Calculations on a NbGe2 contact to Si(110) with r²SCAN with HSE06 band edges yield an n-type Schottky barrier of 0.43 eV and a p-type Schottky barrier of 0.69 eV. With r²SCAN+rVV10 with HSE06 band edges, we obtain for Mo(110)/ZnGa2O4(001) an n-type Schottky barrier of 0.57 eV. Calculations on a FeB4 contact to Ge(110) with r²SCAN with HSE06 band edges (remark: this method failed its lab check) yield an n-type Schottky barrier of 0.51 eV and a p-type Schottky barrier of 0.14 eV. With r²SCAN+rVV10 with HSE06 band edges, we obtain for I41/amd Zr9S2(001) on P-4m2 CdZnTe2(001) [zincblende (100)] (remark: this method failed a lab check: a barrier's change between two metals on one substrate) an n-type Schottky barrier of 0.65 eV and a p-type Schottky barrier of 0.88 eV. Calculations on an Au3Cu contact to ZnO(10-10) with r²SCAN with HSE06 band edges (remark: this method failed its lab check) yield an n-type Schottky barrier of 0.59 eV and a p-type Schottky barrier of 1.91 eV. With r²SCAN+rVV10 with HSE06 band edges, we obtain for a film of SiTe2(01-11) on Cu2CdSnS4(001) (remark: this method failed a lab check: a barrier's change between two metals on one substrate) an n-type Schottky barrier of 0.38 eV and a p-type Schottky barrier of 0.69 eV. Calculations on Au(001) on YF3(001) (β-YF3 structure) with r²SCAN+rVV10 with HSE06 band edges yield an n-type Schottky barrier of 5.22 eV. With r²SCAN+rVV10 with HSE06 band edges, we obtain for a film of CrB4(100) on YOF(0001) (remark: this method failed a lab check: a barrier's change between two metals on one substrate) an n-type Schottky barrier of 2.06 eV and a p-type Schottky barrier of 4.60 eV. Calculations on Ru2Si on Si(001), with segregated C with r²SCAN with HSE06 band edges (remark: this method failed its lab check) yield an n-type Schottky barrier of 0.83 eV and a p-type Schottky barrier of 0.29 eV. With r²SCAN with HSE06 band edges, we obtain for a CuAl contact to 4H-SiC(0001) (remark: this method failed its lab check) an n-type Schottky barrier of 1.38 eV and a p-type Schottky barrier of 1.76 eV. With r²SCAN with HSE06 band edges, we obtain for a TaPt2 contact to GaAs(001) (remark: this method failed its lab check) an n-type Schottky barrier of 0.60 eV and a p-type Schottky barrier of 0.63 eV. Calculations on Na(110)/AlN(10−10) with r²SCAN+rVV10 with HSE06 band edges yield an n-type Schottky barrier of 2.26 eV. Calculations on an YGe contact to AlGaN2(000-1) with r²SCAN with HSE06 band edges (remark: this method failed its lab check) yield an n-type Schottky barrier of 1.61 eV and a p-type Schottky barrier of 2.57 eV. With r²SCAN+rVV10 with HSE06 band edges, we obtain for a film of NdS(100) on TiS3(001) (remark: this method failed a lab check: a barrier's change between two metals on one substrate; 4f levels left out) an n-type Schottky barrier of 0.13 eV and a p-type Schottky barrier of 0.96 eV. Calculations on P63/mmc Ho(0001) on Pnma YScO3(110) with r²SCAN+rVV10 with HSE06 band edges (remark: this method failed a lab check: a barrier's change between two metals on one substrate; 4f levels left out) yield an n-type Schottky barrier of 1.60 eV and a p-type Schottky barrier of 4.71 eV. Calculations on a HfMo2 contact to AlN(10-10) with r²SCAN with HSE06 band edges (remark: this method failed its lab check) yield an n-type Schottky barrier of 2.51 eV and a p-type Schottky barrier of 3.10 eV.